Simulation summary

[SevenNet-l3i5 (machine-learned potential)] Sr2Co5Cd5 (P-6m2): bulk modulus K = 57 GPa
[GW (G0W0 from PBE)] wurtzite CdS (P63mc), +2.4% uniaxial strain along [0001]: calculated minimum vertical band gap = 2.134 eV [experiment: unstrained CdS (P63mc): band gap = 2.42 eV (bulk)]